Computed values

perovskite cesium cadmium fluoride | WC (remark: doubtful) | reciprocal of the direction-averaged inverse hole effective mass 0.946 m_e
TiSnO4 (P-3m1), at 2 GPa | GGA-PBE | reciprocal of the direction-averaged inverse hole effective mass 1.375 m_e
Ge3Mg5O8 (Cm), pressurized to 1 GPa | GLLB-SC | reciprocal of the direction-averaged inverse hole effective mass 3.549 m_e
BiInSb4Te9, nanosheet, in-plane εxx = εyy = +1.6% | GGA-PBE | reciprocal of the direction-averaged inverse hole effective mass 0.431 m_e